First-principles data

[r2SCAN molecular dynamics] monolayer of MoS2, then modified (added O: 0.7 per nm²), recoil ejection of SO from the surface, kick along the outward normal to the group SO as a whole, which has 3 S-Mo bonds to the surface and whose S lies 1.47 Å below the highest atom, 1.40 nm² cell at 0 K, one trajectory after a recoil of 4.398 eV: force pulling the SO back (at 14 fs) = 4.56 eV/Å, force pulling the SO back (at 34.02 fs) = 4.09 eV/Å, force pulling the SO back (at 91.02 fs) = -0.10 eV/Å, force pulling the SO back (at 151.01 fs) = -0.10 eV/Å